Simulation summary

crystal; system; theory; remark; result
CHNH adsorbed on the Mo(110) surface; -; optB88-vdW//rev-vdW-DF2; the same calculation in rev-vdW-DF2 missed its lab check; formation energy (gas-phase references: CH4, NH3, H2) -0.14 eV
CCC(CH3)CO adsorbed on the Ru(10-15) surface; -; rev-vdW-DF2; this method missed its lab check; formation energy (gas-phase references: CH4, H2O, H2) 4.27 eV
O interstitial defect in amorphous InGaZnO4, cooling rate = 270 K/ps; at a site where it rests at charge 0 as a peroxide ion, with O bonded to Zn at 1.94 Å, Zn at 1.98 Å, and O bonded to Zn at 1.93 Å, In at 2.15 Å, Fermi level at the conduction band minimum, against ½O2; HISS; "a learned potential made the glass; not checked against measurements, and a related check on crystals missed; a single hole may be bound too weakly; one site in one model"; energy required to form the defect in charge state -1 -0.16 eV